Calculated properties

formula  symmetry  system  functional  calculated Eg [eV]
Co2Ag3Cu  P3m1  (11-20)-oriented surface, film 6.7 angstroms in thickness  r²SCAN  0.00